Ir2YSi2 (P4/nmm), uniaxial strain ε = -2.4% along [001]; r2SCAN; N(E) within ~0.2 eV of E_F 0.453 states/eV per atom; strain energy E_s 6.161 meV atom⁻¹; uniaxial stress (tension positive) -4.864 GPa
Zn3Li4 (I4/mmm); r2SCAN; N(E) within ~0.2 eV of E_F 0.320 states/eV per atom
ZrCuAu2Te4 (I-42m); r2SCAN+SOC; N(E) within ~0.2 eV of E_F 0.781 states/eV per atom
In2Pd2AgNi (P3m1); r2SCAN; N(E) within ~0.2 eV of E_F 0.422 states/eV per atom
C15 Co2Ta (Fd-3m); r2SCAN; N(E) within ~0.2 eV of E_F 0.779 states/eV per atom; electron spin polarization in an energy window around E_F 24.35 %; maximum atom-resolved spin moment 1.503 Bohr magnetons
AlAgCu4Co2 (Pmm2); PBEsol; N(E) within ~0.2 eV of E_F 0.783 states/eV per atom; electron spin polarization in an energy window around E_F -50.48 %; maximum atom-resolved spin moment 1.375 Bohr magnetons
Al2PdPtLa (P4/nmm); MS-PBEl; N(E) within ~0.2 eV of E_F 0.748 states/eV per atom
Sr2IrCd2 (C2/m); PBEsol+SOC; N(E) within ~0.2 eV of E_F 0.515 states/eV per atom
ScPd2Cd (Fm-3m); r2SCAN; N(E) within ~0.2 eV of E_F 0.540 states/eV per atom; avg. Fermi velocity v_F 6.730 10⁵ m/s; G_VRH 23.82 GPa; E_Hill 67.26 GPa; elastic stiffness constant C11 133.1 GPa; elastic stiffness constant C12 123.5 GPa
tetragonal YC2 (I4/mmm); PBEsol+SOC; N(E) within ~0.2 eV of E_F 0.248 states/eV per atom; avg. Fermi velocity v_F 9.510 10⁵ m/s
Sc2TiN3 (P-3m1); LAK; N(E) within ~0.2 eV of E_F 0.222 states/eV per atom
Ni4Au2Ag3 (C2/m), on the lattice of Pd4Au2Ag3; HSE06 (remark: doubtful: the cell isn't fully relaxed); N(E) within ~0.2 eV of E_F 0.280 states/eV per atom; electron spin polarization in an energy window around E_F -8.55 %; maximum atom-resolved spin moment 1.041 Bohr magnetons
InSb (C2/m); r2SCAN+D3(BJ); N(E) within ~0.2 eV of E_F 0.501 states/eV per atom; avg. Fermi velocity v_F 11.91 10⁵ m/s
RuZrTi2N4 (P-6m2), in the unit cell of Ti2MoRuN4; r2SCAN; N(E) within ~0.2 eV of E_F 0.577 states/eV per atom
Cu7Co3 (C2/m); PBEsol; N(E) within ~0.2 eV of E_F 1.019 states/eV per atom; electron spin polarization in an energy window around E_F -66.61 %; maximum atom-resolved spin moment 1.548 Bohr magnetons
HfSnSSe3 (Pm), in the unit cell of SnTiSSe3; BEEF-vdW; N(E) within ~0.2 eV of E_F 0.176 states/eV per atom
Ag3PO4 (P-43m); WC; N(E) within ~0.2 eV of E_F 0.105 states/eV per atom
W2Si3C5 (Imm2), uniaxial strain ε = -3% along [010]; LDA; N(E) within ~0.2 eV of E_F 0.438 states/eV per atom
AuNi3Hf4 (Pm); HISS; N(E) within ~0.2 eV of E_F 0.409 states/eV per atom
AlNbF3 (Pm-3m), in the unit cell of NbInF3; LDA (VWN); N(E) within ~0.2 eV of E_F 1.303 states/eV per atom
ordered TiIn0.8Ga0.2 (P4/mmm); HSEsol; N(E) within ~0.2 eV of E_F 0.388 states/eV per atom
PdPt2AgO6 (Cmmm), +2.4% biaxial strain in the (001) plane, other dimensions held; r2SCAN; N(E) within ~0.2 eV of E_F 0.402 states/eV per atom; strain energy E_s 18.73 meV atom⁻¹; average in-plane stress (tensile positive) 10.41 GPa
LaCaSe2 (P4/mmm), +1.5% biaxial strain in (001), no Poisson relaxation; HSE06; N(E) within ~0.2 eV of E_F 0.265 states/eV per atom; avg. Fermi velocity v_F 8.610 10⁵ m/s; strain energy E_s 6.302 meV atom⁻¹; average in-plane stress (tensile positive) 2.358 GPa
CrIr2Sn (Fm-3m); PBEsol+SOC; N(E) within ~0.2 eV of E_F 0.777 states/eV per atom; maximum atom-resolved spin moment 2.927 Bohr magnetons; maximum absolute local orbital moment 0.102 Bohr magnetons
CuNbTe2 (P2_1/m); vdW-DF; N(E) within ~0.2 eV of E_F 0.342 states/eV per atom
CdSb2 (I4_122); LDA (VWN); N(E) within ~0.2 eV of E_F 0.169 states/eV per atom
V2Si (I4/mcm); v2-sregTM; N(E) within ~0.2 eV of E_F 1.071 states/eV per atom
cubic NiBaO3, in the unit cell of SrNiO3; r2SCAN (remark: doubtful); N(E) within ~0.2 eV of E_F 0.809 states/eV per atom; electron spin polarization in an energy window around E_F -66.81 %
Pt2SnSSe5 (P3m1), +2% isotropic strain within the (0001) plane; LDA; N(E) within ~0.2 eV of E_F 0.155 states/eV per atom
Co2S (Cmcm); LDA; N(E) within ~0.2 eV of E_F 1.022 states/eV per atom
Sn3Co2Fe3 (R3m), under an applied pressure of 3 GPa; AM05; N(E) within ~0.2 eV of E_F 0.599 states/eV per atom; electron spin polarization in an energy window around E_F 8.58 %; maximum atom-resolved spin moment 2.755 Bohr magnetons
Ga4AlNAs4 (R3m); WC; N(E) within ~0.2 eV of E_F 0.040 states/eV per atom